When Fe3TiN4 in I-42m is calculated with DFT-r2SCAN, the density is 5.01 g/cm³, the energy above competing phases is 61 meV/atom, the cohesive energy is 5.27 eV/atom and the states at Fermi level is 0.38 per eV per atom.
When CoPd11Si6 in Amm2, #38 (double counting: fixed, bands: pbesol, kelvin: 600) is calculated with PBEsol+DMFT at 600 K with a fixed double counting, the magnetic ions' share of the states at the poorer edge of the gap by DMFT, taken as 0 if there is no gap or a wide band sets it is 0.00 %.
When tungsten dioxide in Pnma, #62 is calculated with r2SCAN+U, the largest atomic moment is 0.98 μB, the magnetisation is 0.59 T and the lead of parallel spins over the best other order is 14.9 meV per magnetic atom.
When SrCaAu2As2 in P-6m2 is calculated with r2SCAN+rVV10, the bulk modulus is 69 GPa.
We ran r2SCAN+U on GaTiO3 in P-31m (no spin) and found that its density is 4.10 g/cm³.
We ran AMSET (on r2SCAN's bands) on Cu2GaAl3P2Se4 in C2, #5 (light: 638, lifetime: 1, gap: HSE06, bands: semilocal) and found that its mobility of electrons in the cell is 383.8 cm²/(V s) and its mobility of holes in the cell is 68.4 cm²/(V s).
When LiAl(SO3)2·10H2O in P1 is calculated with r2SCAN+rVV10, the shear modulus is 18 GPa and the Young's modulus is 46 GPa.
When Mg7VO8 in P4/mmm, #123 is calculated with r2SCAN+U, the formation energy is -2.93 eV/atom.
We ran DFT-r2SCAN on CaCu5-type YCu5 and found that its formation energy is -0.19 eV/atom.
We ran DFT-r2SCAN on Mn2GaGe in P4/mmm, #123 and found that its density is 7.07 g/cm³, its energy above competing phases is 73 meV/atom, its cohesive energy is 3.42 eV/atom and its states at Fermi level is 0.53 per eV per atom.
We ran DFT-r2SCAN on BiMnO4 in I41/amd and found that its formation energy is -1.48 eV/atom.
We ran DFT-HSE06 on manganese monofluoride in R-3m, #166 and found that its volume is 15.3 Å³/atom.
When CaAl2SiC3 in Pnma, #62 is calculated with DFT-r2SCAN, the bulk modulus is 145 GPa.
We ran r2SCAN+U on SrLaCuRuO6 in Pc, #7 and found that its gain of the lowest order found, collinear or not, over the try's own is 0.0 meV per magnetic atom, its gain of a non-collinear order with the crystal held is 0.0 meV per magnetic atom, its gain of a non-collinear order over the lowest collinear one is 0.0 meV per magnetic atom, its gain of a non-coplanar order over the lowest flat or collinear one is 0.0 meV per magnetic atom, its lead of the lowest order, collinear or not, over parallel spins is 18 meV per magnetic atom and its magnetisation with spins free to turn is 0.00 T.
When Ba2Cu2Se3 in P1, #1 is calculated with DFT-r2SCAN, the density is 5.10 g/cm³, the energy above competing phases is 93 meV/atom and the cohesive energy is 4.12 eV/atom.
When NbMn3Ir5 in R3, #146 is calculated with DFT-r2SCAN, the twist of the spin spiral is 162 ° per nm, the period of the spin spiral is 22 Å and the angle from collinear of the spiral's nearest spins that turn is 60 °.
We ran r2SCAN+U on Ni3GeO5 in R-3m, #166 and found that its formation energy is -1.51 eV/atom.
When PdHf2O6 in Pnma, #62 is calculated with DFT-r2SCAN, the formation energy is -2.65 eV/atom.
We ran r2SCAN+rVV10 on ZnGa2HfS6 in P-31m, #162 and found that its net magnetic moment is 0.00 μB/atom.
When Ba3Sr4Hf6V2As2O17 in I4/mmm, #139 is calculated with DFT-r2SCAN, the bulk modulus is 142 GPa.
We ran r2SCAN+rVV10 on monoclinic niobium ditelluride and found that its net magnetic moment is 0.00 μB/atom.
When GaGeBi2 in Pm, #6 is calculated with r2SCAN+rVV10, the volume is 30.7 Å³/atom.
When Nd2Cu2O5 in Pbam, #55 is calculated with r2SCAN linear response, the magnon bandwidth by linear response is 386 meV, the Curie-Weiss temperature by linear response is -231 K, the magnon speed by linear response is 138.3 km/s and the mean-field Néel temperature by linear response is 418 K.
We ran DFT-r2SCAN on the (101) surface plane of CrGe2 in I4/mcm, #140 and found that its work function is 4.43 eV.
We ran DFT-PBEsol on Sr2FeGaAsO3 in P4/nmm, #129 and found that its bulk modulus is 101 GPa.
We ran HSEsol on Li3In3Sn5 in P-43m, #215 and found that its density is 5.51 g/cm³ and its energy above competing phases is 12 meV/atom.
When Cs3PdO2 in P42/mnm, #136 (gap: HSE06, wavelength: 589, thickness: 500) is calculated with r2SCAN with independent particles and HSE06's gap, the spread of the onset of absorption between polarisations is 0.07 eV, the absorption coefficient at 589 nm is 0.00 per μm, the limiting solar efficiency of a film 500 nm thick is 4.5 % and the electronic permittivity by independent particles is 3.88.
We ran DFT-r2SCAN on CaGeO4 in P1, #1 and found that its formation energy is -2.05 eV/atom.
When Na3(ClO4)(O2) in P-42m, #111 is calculated with derived from G0W0@HSE06, the widening of HSE06's gap by G0W0 is 2.12 eV.
In the lab, TeSeO4 (Cc) shows a density of 4.927 g/cm³ (X-ray diffraction). We ran r2SCANh on TeSeO4 in Ima2, #46 and found that its calculated least direct gap is 4.31 eV, its calculated band gap with spin-orbit coupling is 4.02 eV, its density is 4.78 g/cm³ and its energy above competing phases is -12 meV/atom.
When Fe6UO12 in R-3, #148 is calculated with DFT-r2SCAN, the net magnetic moment is 0.00 μB/atom.
We ran DFT-r2SCAN on YCr in P4/nmm and found that its density is 4.85 g/cm³, its energy above competing phases is 89 meV/atom, its cohesive energy is 3.71 eV/atom and its states at Fermi level is 0.74 per eV per atom.